Calculated properties

Calculations on a C atom (in C2H6ClSi; bonded to 3 H and Si; one of 2 alike) of reacted SiMe2Cl2 (split into C2H6ClSi (on Ti) and Cl (on Ti)) on pristine TiN(100) (adsorbate coverage of 0.86 per nm²) with PBEsol ΔSCF on r2SCAN+rVV10 geometries (remark: its lab check passed, but had no case like this; other products may be lower; the hole is probably overscreened in this small cell) yield a BE(C 1s) relative to the Fermi edge with single-line experimental calibration of 284.27 eV. With rev-vdW-DF2, we obtain for SiCl4 adsorbed on Si-terminated Mo3Si(110) precovered with 5.9 I per nm² (1.35 nm² cell) (remark: this method missed its lab check on clean surfaces) an adsorbate binding energy (negative = attractive) of -0.31 eV and a ΔE_ads relative to the clean surface (positive = weaker adsorption) of 0.13 eV. Calculations on Si2H6(a) → SiH3SiH2(a) + H(a) on Si-terminated NiSi2(111) predosed to a coverage of 15.6 Ni atoms/nm² (slab cell with a surface area of 1.15 nm²) with harmonic transition-state theory on r2SCAN+rVV10//rev-vdW-DF2 (remark: the same calculation in rev-vdW-DF2 missed its lab check on clean surfaces' barriers; the surface itself rearranges; an adsorbate has partly split) yield a log10 of the forward rate constant in s⁻¹ at 200 °C of 8.5, a log10 of the forward rate constant in s⁻¹ at 300 °C of 9.4 and a log10 of the forward rate constant in s⁻¹ at 400 °C of 10.0. Calculations on gaseous SbClBr2 (name: dibromochloroantimony) with G0W0@ωB97X-D3(BJ)//ωB97X-D3(BJ) yield a negative of the energy of occupied level 1 relative to vacuum, counted from the highest, degenerate levels grouped of 10.2 eV. With DD-r2SCAN, we obtain for a Fe-for-La substitution (FeLa) in hexagonal La2O3 [P-3m1] (spin-polarized, total moment 5 μB at charge state 0 and 4 μB at charge state -1) (remark: such values missed their lab check) a Franck–Condon shift dFC in charge state 0, from the geometry of charge state -1 of 1.88 eV and a Franck–Condon shift dFC in charge state -1, from the geometry of charge state 0 of 1.35 eV. Calculations on the hcp Ru(0001) / AlNi-terminated Cmmm Ni5Al3(001) junction (bottom-to-top order, 15:4 surface-cell match, maximum strain 2.7%, 14° twist between close-packed rows of successive crystals) with LAK + Landauer transport (remark: the same calculation in r2SCAN missed its lab check on sharp joins of pure metals; an idealized interface) yield a specific resistance of 1.96 fΩ m², an electron reflection coefficient R (mean), bottom Ru side incidence of 80.5 %, a R̄ for electrons incident from the upper Ni5Al3 of 48.7 % and a Landauer conductance per unit area of 0.3295 ×10¹⁵ S/m². Calculations on the etch step (*Ge)2(*GeH)Si(OH) + HF(g) + H2O(g) → (*Ge)(*GeH)SiF(OH) + *GeH + H2O(g) (HF breaking the Si-Ge back bond, with H2O as the proton's relay) on dimerized Si0.5Ge0.5(100) with OH at the Si end and H at the Ge end of each dimer, on alternating sides of the row (Si site with initial bond lengths Si-O 1.66 Å and Si-Ge 2.39, 2.39, 2.46 Å, breaking the 2.39 Å bond, 1.22 nm² cell) with HSE06-D3(BJ)//r2SCAN+rVV10 (remark: not checked against measurements; one random arrangement of the alloy) yield an E_coads (both molecules before reaction, negative when bound) of -1.18 eV, an overall reaction energy (isolated reactants to isolated products) of -0.50 eV, an energy of reaction for the most favourable site examined, with reactants and products at infinite separation of -0.66 eV and an energy of the adsorbed products relative to the separated reactants of -1.06 eV. Calculations on the reaction HI* → H* + I* on Ru(0001) precovered with 3.1 Me-amd per nm² (1.59 nm² cell, Me-amd: N,N'-dimethylacetamidinate) with RPBE//rev-vdW-DF2 (remark: not checked against measurements) yield a ΔE_rxn (species adsorbed separately) of -1.59 eV.